Simulation summary

formula & system & functional & remark & shift on doping of the fourth-lowest level into which the valence band edge splits (minority spin) [eV] & spectral weight of the fourth-lowest level into which the valence band edge splits (minority spin) [%] \\
\hline
HfS2 (P-3m1) with P on 1.04% of the S sites (3.1×10²⁰ cm⁻³) & ordered uncharged dopants in a bulk layered crystal, r2SCAN+rVV10-optimized lattice of the undoped material, spin-orbit effects ignored & TASK on r²SCAN+rVV10 geometries & not checked against measurements & 0.636 & 13 \\